Computed values

Crystal  Space group  System  Theory  net magnetic moment μ [Bohr magnetons per atom]
MnFe6  C2/m, no. 12  (001) surface, 11.3 Å thick layer  r2SCAN meta-GGA  2.86